Formula  Symmetry  Case  Theory  Remark  Result
TiHf2Pb3O9  P3m1  substitutional Nb on the Hf site (NbHf) (site 1 of 2), substitution level 1/4  DD-r2SCANH  -  calculated widest gap near the Fermi level 3.337 eV; calculated gap between filled and empty levels 0.000 eV; net spin moment of the cell 1 μB; largest spin moment on one atom 0.440 μB
BaAu2GaAl  P4/nmm  (100) surface, 6.9 Å film  HSE06  doubtful: it includes the strain energy of another functional's geometry  surface energy 0.72 J/m2
AgZn8Se9  P1  near configuration  r2SCAN+D3(BJ)-ATM  -  interaction energy of the pair (negative for attraction) -0.225 eV
Bi2Ni (110) surface  Pa-3  9.2 Å thick  r²SCAN  -  surface energy 0.53 J/m2
Si5C  P-4m2  -  HISS  -  density of states within about 0.4 eV of the Fermi level 0.007 states/eV per atom
AgPd14Mn  P4/mmm  -  r²SCAN  -  density of states within about 0.4 eV of the Fermi level 1.149 states/eV per atom; spin polarisation near the Fermi level -19.75 %; largest spin moment on one atom 4.303 μB
AlB2-type NbB2  P6/mmm  -  PBEsol  -  density of states within about 0.4 eV of the Fermi level 0.338 states/eV per atom
Cu3SbSe4  I-42m  substitutional Ti on the Sb site (TiSb), substitution level 1/4  PBEsol  -  density of states within about 0.4 eV of the Fermi level 0.427 states/eV per atom
BiLi2CsBr6 (11-20) surface  R-3  6.9 Å thick  PBEsol  -  surface energy 0.14 J/m2
Y2PTe  R-3m  -  LDA  -  density of states within about 0.2 eV of the Fermi level 0.381 states/eV per atom; mean Fermi velocity 5.814 10⁵ m/s
In4P3As  P3m1  -  PET-MAD-S 1.6 (machine-learned potential)  -  elastic constant C44 23.80 GPa; Poisson's ratio (Hill average) 0.302; Vickers hardness (empirical estimate) 4.336 GPa; longitudinal speed of sound in a polycrystal 4.528 km/s; transverse speed of sound in a polycrystal 2.412 km/s; elastic Debye temperature 269.5 K
MnS2O6F2  P-3  neutral O vacancy defect (VO), supercell size: 33 atoms  rVV10  -  calculated widest gap near the Fermi level 2.202 eV; calculated gap between filled and empty levels 2.202 eV
CdPb2SeTe2 (11-20) surface  P3m1  6.6 Å thick  HSE06  -  electron affinity 4.00 eV
InZr2Mg  P4/mmm  -  rVV10  -  density of states within about 0.4 eV of the Fermi level 0.855 states/eV per atom
Sr2HgGe  Fm-3m  (110) surface, 13.6 Å film  HSE06  doubtful  work function 3.00 eV
Mo3WTaN5  P3m1  neutral Ta vacancy defect (VTa), 40-atom supercell, elemental reference states  SevenNet-0 (machine-learned potential)  -  formation energy 1.37 eV